Simulation summary

Task: estimate the revPBE result for orthorhombic MoAl intermetallic (Cmmm) (using the TaAl cell parameters).
Answer: theoretical band gap 0.00 eV

Q: What does LDA give for cubic PbNbO<sub>3</sub> (lead niobium oxide) (Pm-3m)?
A: The theoretical band gap is 0.00 eV.

Q: What does r2SCAN give for cubic titanium monoantimonide (Fm-3m)?
A: The theoretical band gap is 0.00 eV.

Q: What does HSE06@PBE give for t-zirconia (-2.4% axial strain in the [001] direction)?
A: The theoretical band gap is 5.82 eV.
In experiments on unstrained ZrO2 (tetragonal, P42/nmc), the band gap is 5.8 eV.

Q: What does PBE give for orthorhombic Hf<sub>2</sub>NbN<sub>3</sub> (hafnium niobium nitride) (Immm)?
A: The theoretical band gap is 0.00 eV.

Q: What does HSE06@PBE give for a 2D sheet of tellurium monoiodide (strained -0.75% along both in-plane axes)?
A: The theoretical band gap is 1.50 eV.

Q: What does PBEsol give for SbGaAlN3 (Cc)?
A: The theoretical band gap is 1.38 eV.

Task: estimate the HSE06 result for trigonal CuBiSe<sub>2</sub> (copper bismuth selenide) (P3m1).
Answer: theoretical band gap 0.00 eV

Q: What does PBE give for macedonite (lead titanate)?
A: The theoretical band gap is 1.72 eV.

Task: estimate the HSE06 result for cubic Ca<sub>3</sub>GeS (Pm-3m).
Answer: theoretical band gap 0.43 eV

Task: estimate the r2SCAN result for tetragonal TiTaNbC<sub>3</sub> (titanium tantalum niobium carbide) (I4mm) (+0.8% (001) biaxial strain).
Answer: theoretical band gap 0.00 eV

Q: What does HSE06 give for a 2D sheet of ordered Sn<sub>0.5</sub>Ge<sub>0.5</sub>Se (uniaxial strain of +3.2% in the sheet plane, transverse to the shortest primitive vector) (remark: doubtful: the k-points may have missed a band edge, or a crossing of bands)?
A: The theoretical band gap is 1.19 eV.